formula, symmetry, system, functional, lowest optical phonon at the zone centre (negative if imaginary) [cm⁻¹]
Cd1 Mg3 Zn1, "Imm2, no. 44", pressurized to 1 GPa, GGA-PBEsol, 50.86